| Crystal | Space group | Case | Theory | Remark | Result | measured |
|---|---|---|---|---|---|---|
| Mg5NbRh6 | Cmmm | - | r2SCAN | - | G 72 GPa; Young's modulus E 185 GPa | - |
| Sc2TiPt3 | Immm | - | r2SCAN | - | ρ_calc 11.40 g/cm3; E_hull (compound itself excluded from the hull) -10 meV/atom; atomisation energy per atom 6.19 eV/atom; electronic DOS g(E_F) 0.46 per eV per atom | - |
| In11TiMo12O48 | P1 | - | r²SCAN+U | - | magnetization M 0.18 Bohr magnetons per atom | - |
| Er5S7 | C2/m | - | r2SCAN | - | average volume per atom 22.1 Å^3/atom | - |
| RbMo3Se3 | P63/m | (10-10) surface | the study of adsorption in HSE06 (starting from r²SCAN's structures) | at this coverage | ΔE_H* (HSE06) 1.07 eV; adsorption energy E_ads of OH calculated with the HSE06 hybrid functional 0.735 eV; difference in adsorption energy (H minus OH) at the HSE06 level 0.34 eV | - |
| Ta5W3 | P4/mmm | (1 0 2) surface | r²SCAN+rVV10 | - | E_vac − E_F 4.22 eV | - |
| crednerite CuMnO2 | - | - | r²SCAN+U (on a learned potential's structures, which DFT didn't relax again where its forces were small, with any size correction from that potential's own relaxations) | here with no correction for the supercell's size | migration energy for vacancy-mediated O diffusion along the most favorable pathway 0.87 eV | - |
| Zn3Bi4Sb2 | P-1 | (1 0 -1) surface | r²SCAN+rVV10 | - | E_vac − E_F 4.02 eV | - |
| Ti5Al2CN2 | R-3m | - | r2SCAN | - | bulk modulus B 170 GPa | - |
| In7Te10 | R32 | - | r²SCAN+rVV10 | - | computed band-gap energy 1.35 eV | - |
| Sc2TaN3 | Pnma | (2 0 3) surface | r²SCAN+rVV10 | - | surface energy 1.81 J/m2 | - |
| m-hafnia | - | (1 1 -1) surface | r2SCAN | with the H2O split | adsorption energy of H2O at a cation site -1.52 eV; cation-site adsorption energy of H2O relative to that of NH3 -0.30 eV | - |
| Sc2Te5O13 | P-1 | - | HSE06 | - | computed E_g^dir 4.27 eV; computed energy gap including spin-orbit interaction 4.05 eV | - |
| scheelite zirconium germanate | - | - | r2SCAN | - | computed band-gap energy 4.60 eV | - |
| PrIr2B2 | Fddd | - | r2SCAN | - | bulk modulus B 202 GPa | - |
| Rb2SrNb2O7 | Fmm2 | - | HSE06 | - | computed E_g^dir 3.82 eV | - |
| TlAgTe | Pnma | (1 0 0) surface | r²SCAN+rVV10 | - | ionization potential (IP) 4.37 eV | - |
| KNaMg3O4 | P-1 | - | r2SCAN | - | formation energy per atom -2.34 eV/atom | - |
| Sc2S | P4/nmm | - | r2SCAN | - | ρ_calc 3.28 g/cm3; E_hull (compound itself excluded from the hull) 21 meV/atom; atomisation energy per atom 5.06 eV/atom; electronic DOS g(E_F) 0.45 per eV per atom | - |
| CuCd2GaSe4 | I-4 | - | the study of doping limits (r²SCAN+rVV10, against HSE06's band edges) | - | n-type dopability limit below the conduction-band minimum (CBM) 0.14 eV; Fermi-level limit for hole doping, measured upward from the top of the valence band 0.25 eV; higher of the two doping limits, each measured into the gap from its band edge 0.25 eV | - |
| ThWGe2 | Pnma | - | r²SCAN+rVV10 | - | ρ_calc 11.52 g/cm3; E_hull (compound itself excluded from the hull) 186 meV/atom; atomisation energy per atom 6.05 eV/atom; electronic DOS g(E_F) 0.63 per eV per atom | - |
| SrVTeO6 | P-31c | - | r2SCAN | - | magnetization M 0.00 Bohr magnetons per atom | - |
| Sr3BiO6 | R-3 | - | r2SCAN | - | formation energy per atom -2.18 eV/atom | - |
| W3Re | Fm-3m | (3 3 1) surface | PBEsol | - | E_vac − E_F 4.61 eV | - |
| CeRh3B2 | P6/mmm | (20-21) surface | r2SCAN | - | E_vac − E_F 3.62 eV | - |
| MgZnSe2 | Pmn21 | - | an optimally tuned hybrid with spin-orbit coupling | - | computed band-gap energy 3.78 eV | - |
| CsAuSiS3 | C2/m | (1 1 0) surface | the study of adsorption in HSE06+D4 (starting from r²SCAN+rVV10's structures) | - | HSE06-D4 adsorption energy of CO -0.18 eV | - |
| La4Ir2Cl | R-3m | - | r2SCAN | - | ρ_calc 7.33 g/cm3; E_hull (compound itself excluded from the hull) 14 meV/atom; atomisation energy per atom 5.62 eV/atom; electronic DOS g(E_F) 0.60 per eV per atom | - |
| perovskite strontium germanate | - | (2 1 0) surface | r2SCAN | - | surface energy 1.12 J/m2 | - |
| K8Li31Al8O32 | P1 | - | r2SCAN | - | formation energy per atom -2.29 eV/atom | - |
| rock-salt InAs | Fm-3m | (311) surface | r²SCAN+rVV10 | - | E_vac − E_F 4.77 eV | InAs (F-43m): work function 4.55 eV (300 K, photoelectric emission) |
| Ba2Ti5O9 | P4/mmm | (1 0 0) surface | r2SCAN | - | surface energy 1.08 J/m2 | - |